B2Fe2MnPd (space group No. 35) by SevenNet-l3i5 (machine-learned potential) -> cell volume per atom 10.0 Å³/atom
Ca2F8GeSn (space group No. 99) by r²SCAN+rVV10 -> electron band mass 0.72 m_0
SiV3 (space group No. 225) by PBEsol -> lowest optical phonon frequency at Γ (imaginary shown as negative) 181.2 1/cm
K3TaNb2O9 (space group Cm), +3% biaxial strain in the (001) plane, other dimensions held by PBEsol (remark: doubtful) -> harmonic average of the effective mass of holes over crystal directions 1.692 m_0
KNaFeF4 (space group I4mm), +2% uniaxial strain along [001] by PBEsol -> computed energy gap 0.29 eV
RuNiAl4 (space group I4/mmm), -1.5% biaxial strain in the (001) plane by PBEsol -> strain component in the direction normal to (001) 0.668 %
CGe2O6 (space group No. 5) by PBEsol -> cell volume per atom 11.1 Å³/atom
IrPtSi2 (space group P21/m), -0.75% biaxial strain in the (100) plane by PBEsol -> DOS within ~0.2 eV of EF 0.135 states/eV per atom, elastic strain energy 2.171 meV/atom, mean biaxial stress (tension positive) -3.188 GPa